PBEsol on HSE06 geometries predicts that a nearest-neighbor Nb_Zr–N_O pair in m-zirconia (charge +1, spin 1/2, on the O site with 3 Zr at a mean 2.09 Å, about C1 symmetry, nucleus: Zr with 6 O at 2.06 to 2.25 Å and 1 N at 2.19 Å, 2.19 Å from the atom with the most spin) (remark: not checked against measurements; this charge is never the stable one) has a ⁹¹Zr nuclear quadrupole coupling constant (NQCC) of -24.3 MHz.